First-principles data

When the (11$\bar{2}$0) 180° domain wall in wurtzite AgI (armchair inversion domain boundary, -3% biaxial strain perpendicular to the c axis) is calculated with r2SCAN meta-GGA (remark: not checked against measurements; the functionals may have ended in unlike forms of the wall; a lower form on the path isn't counted), the wall energy is 8.2 mJ/m².